DFT results

| formula | space group | case | functional | remark | result |
|---|---|---|---|---|---|
| α-Al2O3 | - | Sb replacing Al, charge +2, atom: Al with 6 O at 1.80 to 2.10 Å, 2.8 Å from the defect | HSE06 ΔSCF on r²SCAN geometries | such values missed their lab check, which had only other elements | core-level Al 2p binding-energy shift (relative to the perfect crystal) 1.22 eV |
| bare (100) face of MgO | - | S atom (in SH; bonded to H, and to Mg of the surface; accepting an H bond from O) of reacted H2S (split into SH (on Mg) and H (on O)), adsorption density 0.71 nm⁻² | PBEsol ΔSCF on r²SCAN+rVV10 geometries | its lab check passed, but had no case like this; other products may be lower | core-level S 2p3/2 binding energy (from the vacuum level of the adsorbate-free surface, calibrated to one measured line) 165.72 eV |
| clean anatase TiO2 (001) slab | - | etch step CHF3(g) → CF2 (near the surface, with no covalent bond to it) + F (on 1 Ti) + H (on 1 O) (CHF3 breaking its C-F bond), simulation cell with a 1.28 nm² cross-section parallel to the surface | RPBE//r²SCAN+rVV10 | not checked against measurements | adsorption energy before reaction (negative if bound) 0.09 eV; reaction energy (from the separated reactants to the product) 0.43 eV |
| a-InGaO (In:Ga = 2:1) | - | O atom (bonded to 2 In and 1 Ga; 3.57 Å from the defect) at interstitial H (charge +1; as a hydroxyl; nearest metals Ga at 2.4 Å, In at 2.4 Å, Ga at 2.6 Å, Ga at 2.6 Å and In at 2.8 Å) | HSE06 on r²SCAN geometries | such values missed their lab check; a learned potential made the glass; includes a lasting rearrangement of the glass | quadrupole coupling C_Q of ¹⁷O 5.18 MHz |
| interstitial H near the interfaces of HfO2 on an interfacial SiO2 layer on Si(110) | - | 2.7 Å into the amorphous SiO2 from interface 3, the second interface of SiO2 with HfO2, bonded to 1 O at charge +1, bonded to 1 Hf at charge -1 | HSE06 hybrid DFT | one site in one model | net spin moment (charge state 0) 1 μB; intrinsic atomic orbital (IAO) charge of the H atom (charge state 0) 0.01 e; largest Hirshfeld spin of one atom, on H (charge state 0) 0.86 μB |
| Sc(CH3C(CH2)CH3)Cl2* on Al–Sc-terminated Al3Sc(111) | - | - | rev-vdW-DF2 | - | net Bader charge on the adsorbate -0.05 e; work function change on adsorption (one adsorbate per 1.16 nm²) -0.70 eV; highest harmonic wavenumber of the adsorbate 3079 cm-1 |
| gas-phase reaction Ga(OEt) → GaH + MeCHO | - | - | PBE0-D3(BJ) | - | magnitude of the transition state's imaginary frequency 91 cm-1; C-H distance in the transition state (breaking bond) 2.946 Å; Ga-O distance in the transition state (breaking bond) 2.477 Å; Ga-H distance in the transition state (forming bond) 1.698 Å |
| the aqueous cleavage of the Si-Ge bond of SiH2(GeH3)-GeH3 (a cluster model of SiGe) by water (helped by ethylenediamine) | - | 3 further explicit waters, etchant at 1 mol/L, associative path | ωB97M-V/SMD//B3LYP-D4 | this method missed its lab check; ωB97M-V's barriers for Ge and SiGe are far above those from measured etch rates | gas-phase electronic part of the Gibbs energy barrier at 25 °C -3.1 kJ/mol; continuum solvation part of the Gibbs energy barrier at 25 °C 16.0 kJ/mol; zero-point part of the Gibbs energy barrier at 25 °C 3.5 kJ/mol; thermal enthalpy part of the Gibbs energy barrier at 25 °C 0.5 kJ/mol; entropic (-TΔS) part of the Gibbs energy barrier at 25 °C 52.6 kJ/mol |
| the reaction NbH3(Cp)* → NbH3* + (Cp)* on Si-terminated NbSi2(10-12) | - | - | RPBE//rev-vdW-DF2 | the surface itself rearranges; only an estimate, as no saddle converged | activation barrier from the adsorbed reactant 2.74 eV |
| Mo | #229 | Rh dissolved | RPBE on r²SCAN geometries | the same calculation in r2SCAN missed its lab check on differences between solutes | equilibrium activation energy of diffusion by vacancies, from its most stable site 3.46 eV |
| clean Ru(0001) vs. SiOCH modelled as methylated a-SiO2 with 2.8 Si-CH3/nm² and 1.4 OH/nm² | - | initial uptake of tricarbonyl(trimethylenemethane)ruthenium after the inhibitor butanal (100 Pa; a full layer wherever it stays), at 10 Pa precursor | transition-state theory on optB88-vdW//r²SCAN+rVV10 (no better than guessing on published processes) | r2SCAN+rVV10 missed its lab check on sticking probabilities; first steps on ideal surfaces, not a film's selectivity; one patch of a glass that a learned potential made; the slab may have a lower form; this approach missed its lab check on selectivity; uptake on Ru(0001) may be too high; uptake on SiOCH may be too low | log10 of the uptake rate on Ru(0001) over that on SiOCH (150 °C) -1.1 |
| an O vacancy in amorphous In-Ga-Zn oxide (In:Ga:Zn = 3:2:1) | - | 174-atom sample no. 7 | HSE06 hybrid DFT | a learned potential made the glass; not checked against measurements; the RPA puts such levels lower in energy | transition level below conduction band (+2/0, between each charge's most stable site) -0.17 eV |
| hydroxylated (-111) surface of monoclinic HfO2 with 2.3 terminal and 2.3 bridging OH groups per nm² | - | C atom (bonded to H and 2 C; one of 4 alike) of intact adsorbed benzotriazole, adsorption density 0.76 nm⁻² | PBEsol ΔSCF on r²SCAN+rVV10 geometries | not checked against measurements | core-level C 1s binding-energy shift (relative to C bonded to H and 2 C in gaseous benzotriazole, 1.38 and 1.40 Å from its heavy neighbours) -0.23 eV |
| self-diffusion along the symmetrical Σ9 (114)[1-10] tilt boundary in face-centered cubic copper | - | - | DFT (PBEsol) | the same calculation in r2SCAN missed its lab check | migration barrier of the Cu vacancy (along [1-10]) 0.28 eV; migration barrier of the Cu vacancy (along [22-1]) 0.61 eV; migration barrier of the Cu self-interstitial (along [1-10]) 0.37 eV; migration barrier of the Cu self-interstitial (along [22-1]) 0.49 eV |
| Q³ α-cristobalite SiO2(101) surface (4.9 SiOH nm⁻²) | - | band of the bend of OH bonded to Si (the 3rd highest in wavenumber of 3 such; 2 modes per cell) at the reacting site after the step Hf-O-H* + ZrCl4 → Hf-O-ZrCl3* + HCl (earlier: HfCl4 binds at O-H and loses Cl as HCl, then H2O replaces the grafted group's Cl with OH, releasing HCl (three times)), cell covering 1.6 square nanometres | DFT (PBEsol) | not checked against measurements; the product may have lower forms; less sure, as it couples to atoms that were held; rough, from few k-points | infrared intensity (per cell, summed over both in-plane directions) 52 km/mol |
| adsorbed titanium cluster of 6 atoms on single-layer WS2 | - | lowest-energy structure found, unreacted with the surface | DFT (PBEsol) | the same calculation in r2SCAN+rVV10 missed its lab check; rests on an intact structure that is metastable against reacting with the surface | binding energy per atom against isolated adatoms (positive if bound) 1.79 eV; energy to detach one atom as an isolated adatom 2.27 eV; energy per atom relative to the bulk metal 1.52 eV; binding energy per atom against free atoms (positive if bound) 4.30 eV; energy to split into adsorbed clusters of 4 and 2 atoms 2.82 eV; energy to split into adsorbed clusters of 3 and 3 atoms 0.48 eV |
| excess nitrogen atom in a-Ta36Si14N50 | - | in one cell, at the highest saddle of the easiest endless path, with nearby atoms Si 2.03, Ta 2.09, Ta 2.09, Si 2.19, Si 2.20, Ta 2.51 Å away, without zero-point energy | PBEsol on rescaled r²SCAN geometries | not checked against measurements; exchange with the host's own atoms wasn't searched, and may be easier; for H in metallic glasses such barriers are mostly above the measured ones; a learned potential made the glass | activation energy of permeation (per atom, from N2 gas) 0.80 eV; activation energy of diffusion 2.37 eV |
| pristine CoSi2(111) terminated by a complete Si–Co–Si triple layer | - | C atom (bonded to H and 2 C, and to Si of the surface) of intact adsorbed MgCp2, adsorption density 0.91 nm⁻² | PBEsol ΔSCF on r²SCAN+rVV10 geometries | not checked against measurements; partly dissociated, with a bond stretched by over 18% | core-level C 1s binding-energy shift (relative to C bonded to H, 2 C and Mg in gaseous MgCp2, after adding the adsorbate-free surface's work function) -0.42 eV |
| the gas-phase ion-pair formation e⁻ + SiFCl3 → SiCl3⁺ + F⁻ + e⁻ | - | - | r²SCAN-D4//ωB97X-D3(BJ) | not checked against measurements | thermochemical threshold energy at 0 K 11.12 eV |
| clean W(110) surface | - | reaction Hf(NMe2)4 → C8H23HfN4* + H* (by C-H scission; Hf(NMe2)4 = tetrakis(dimethylamido)hafnium) at a full inhibitor layer of 3-hexyne (bound by hexyne → C6H9* + ½ H2; 3.4 per nm²), supercell area 1.48 nm², p_gas = 10 Pa | transition-state theory on rev-vdW-DF2//r²SCAN+rVV10 | not checked against measurements; a product has no bond to the surface, and might desorb; an unconfirmed saddle; with estimated vibrations | log10 of the reverse rate constant in s⁻¹ (250 °C) 3.9 |
| Rh(hfac)(CO)2 adsorbed on Rh(111) | - | hfac: hexafluoroacetylacetonate | detailed balance with unit sticking on rev-vdW-DF2 | this method missed its lab check on binding energies | log10 of the desorption rate constant in s⁻¹ (200 °C) -16.6; log10 of the desorption rate constant in s⁻¹ (300 °C) -10.3; log10 of the desorption rate constant in s⁻¹ (400 °C) -5.9 |
| Fd-3m Si with [N_Si] = 1.5×10²¹ cm⁻³ (3.12% of lattice sites) | - | neutral dopant in a 3m configuration, repeated periodically, cell clamped at the dopant-free r2SCAN lattice, SO coupling ignored | TASK on r²SCAN geometries | not checked against measurements; another form is close in energy, and other methods may prefer it | calculated mean energy of the majority-spin impurity band in the gap (above the valence band edge) 0.10 eV; calculated bottom of the majority-spin impurity band in the gap (above the valence band edge) -0.08 eV; calculated top of the majority-spin impurity band in the gap (above the valence band edge) 0.23 eV; filling of the majority-spin impurity band in the gap 100 %; share on N of the majority-spin impurity band in the gap 12 %; share on N's neighbors of the majority-spin impurity band in the gap 38 % |
| the reaction RuH2(PF3)3* → RuH(PF3)3* + H* on Ru/Si-terminated CsCl-type RuSi(110) | - | - | rev-vdW-DF2 | this method missed its lab check | activation barrier from the adsorbed reactant 0.36 eV |
| barium copper phosphide (BaCuP) | #194 | structure optimized with r2SCAN | HSE06 hybrid DFT | its Fermi surface is small, so slight doping could change this greatly | ballistic conductance per area (across the (0001) plane) 0.00454 ×10¹⁵ S/m²; ballistic conductance per area (across the (10-10) plane) 0.00688 ×10¹⁵ S/m²; ballistic conductance per area (across the (11-20) plane) 0.00687 ×10¹⁵ S/m²; ballistic conductance per area (across the (10-11) plane) 0.00665 ×10¹⁵ S/m² |